At the r2SCAN level, CuNaPO4 (P2_1/c) shows a shear modulus of 47.9 GPa, an E of 121 GPa, a lateral contraction ratio ν of 0.27, a mass density of 3.93 g/cc, a bulk modulus under hydrostatic loading of 82.6 GPa and a universal anisotropy index A^U of 0.47.